{"compound": "MgMnAu2", "system": "(110) film, about 9 Å thick, with Zn for the outermost Mg", "method": "PBEsol+DMFT", "largest lasting magnetic moment of any d shell in the paramagnetic regime [μB]": 3.877, "largest instantaneous d-shell moment m_inst [μB]": 3.938}
{"compound": "Mn2CoAl", "space_group": "F-43m", "method": "PBEsol+DMFT", "largest lasting magnetic moment of any d shell in the paramagnetic regime [μB]": 3.176, "largest instantaneous d-shell moment m_inst [μB]": 3.427}
{"compound": "SrMn2F6", "space_group": "C2/m", "system": "Au substituting for Mn, 1 in 8", "method": "PBEsol+DMFT", "remark": "not the ground state", "largest lasting magnetic moment of any d shell in the paramagnetic regime [μB]": 4.918, "largest instantaneous d-shell moment m_inst [μB]": 4.926}
{"compound": "Ti4C3O", "space_group": "R-3m", "method": "PBEsol+DMFT", "largest lasting magnetic moment of any d shell in the paramagnetic regime [μB]": 0.067, "largest instantaneous d-shell moment m_inst [μB]": 1.514}